BAl5P6 [Cm] was studied in PBE+D3(BJ) (remark: doubtful: it includes the strain energy of another functional's geometry), where its heat of formation equals -0.5 eV/atom.